Computed values

Within r2SCAN+rVV10, Cl-substituted m-WO3(001), initially bare, with 5.5 O per nm² removed and 2 Cl added for each (A = 1.08 nm² per surface cell) (remark: a rebuilt layer, which a real surface needn't reach) is found to have a mean Bader charge before modification of surface W bonded to 1 Cl of the added atoms of 3.12 e, a mean net atomic charge (Bader) after modification, surface W with 1 added Cl neighbors of 3.03 e, an initial mean bond distance to back-bonded O neighbours, intact bonds, for surface W that takes up 1 added Cl of 1.934 Å and an avg. W-O back bond length, modified surface, intact bonds, surface W with 1 added Cl of 1.904 Å.
Within r2SCAN+rVV10, Si(111), with one F on each top Si atom, after adsorbing 6.9 F per nm² (1.15 nm² cell) (remark: a rebuilt layer, which a real surface needn't reach) is found to have an initial mean Bader charge on lifted surface Si with 1 bonds to added F of 0.88 e and a mean Bader charge on the modified surface, lifted Si bonded to 1 added F of 2.48 e.
Within r2SCAN+rVV10, a rearranged form of bare C54-TiSi2(001), after adsorbing 30.6 F per nm² (1.57 nm² cell) (remark: a rebuilt layer, which a real surface needn't reach) is found to have an initial mean Bader charge on lifted surface Si with 3 bonds to added F of -0.62 e, a pre-modification mean bond distance of intact back bonds to Si for lifted surface Si coordinated by 3 added F of 2.316 Å and a bond length d_avg after modification (unbroken backbonds to Si neighbors, lifted surface Si coordinated to 3 added F) of 2.339 Å.
GaN(10-10) + 18.3 H/nm² (adsorbed on the bare surface) (A = 0.99 nm² per surface cell) was studied in r2SCAN+rVV10 (remark: a rebuilt layer, which a real surface needn't reach), where its mean Bader charge before modification of surface N bonded to 1 H of the added atoms equals -1.61 e, its mean net atomic charge (Bader) after modification, surface N with 1 added H neighbors equals -1.50 e, its initial mean bond distance to back-bonded Ga neighbours, intact bonds, for surface N that takes up 1 added H equals 1.879 Å and its avg. N-Ga back bond length, modified surface, intact bonds, surface N with 1 added H equals 1.947 Å.